DFT results

cubic PdCa3Ba (space group Pm-3m, no. 221)
functional: PBEsol
ρ(300 K): 42 μΩ-cm

Ti5WAu2 (space group P-4m2)
functional: r2SCAN
ρ(300 K): 62 μΩ-cm

Au (space group Fm-3m), +1.5% biaxial strain in the (111) plane
functional: PBEsol
ρ(300 K): 3 μΩ-cm
observed: unstrained Au (Fm-3m): resistivity = 2.35 μΩ cm (DC)

MgZrIrRh (space group F-43m)
functional: PBEsol
ρ(300 K): 10 μΩ-cm